MACE-MPA-0 (machine-learned potential) gives the Pd-Au-Ag-Sn compound Pd2AuAgSn (P3m1, #156) an enthalpy of formation of -0.21 eV/atom.